{"compound": "CH2NC(CH3)NC* + O* → CHNC(CH3)NC* + OH* step on the (0001) surface of Co", "method": "harmonic transition-state theory on optB88-vdW//rev-vdW-DF2", "remark": "the same calculation in rev-vdW-DF2 missed its lab check on barriers", "log10 of the forward rate coefficient in s⁻¹ per surface site at 200 °C, for unit coverages of the reactants": 2.8, "log10 of the forward rate coefficient in s⁻¹ per surface site at 300 °C, for unit coverages of the reactants": 4.7, "log10 of the forward rate coefficient in s⁻¹ per surface site at 400 °C, for unit coverages of the reactants": 6.0, "log10(k_rev/s⁻¹) at 300 °C, per site at unit coverages": 5.0}
{"compound": "oxygen vacancy (V_O) in amorphous gallium zinc oxide with Ga:Zn = 1:1", "system": "N = 162 atoms, sample 8, E_F − E_CBM = 0, with respect to ½O2", "method": "HISS", "remark": "a learned potential made the glass; not checked against measurements", "E_form (q = +2, most stable site) [eV]": 3.57, "E_form (q = 0, most stable site) [eV]": 3.34}
{"compound": "amorphous In-Ga-Zn oxide (In:Ga:Zn = 1:2:1)", "system": "In atom (with a share of the trapped electrons; neighbours O at 2.12, 2.17, 2.26 and 2.28 Å; nearest metal Ga at 2.64 Å; 1.74 Å from the defect) at an O vacancy (charge 0; the missing O was bonded to 1 In and 2 Ga; nearest metals Ga at 1.4 Å, In at 1.7 Å, Ga at 2.9 Å, Zn at 3.3 Å and Ga at 3.4 Å)", "method": "LAK on r2SCAN geometries", "remark": "such values missed their lab check, which had only other elements; a learned potential made the glass", "QCC C_Q for In-115 [MHz]": -350, "EFG asymmetry parameter η": 0.33}
{"compound": "the reaction CH3CC* → CH3* + C2* on Al-terminated RuAl(100)", "method": "RPBE//rev-vdW-DF2", "remark": "not checked against measurements", "ΔE_rxn (species adsorbed separately) [eV]": 0.27}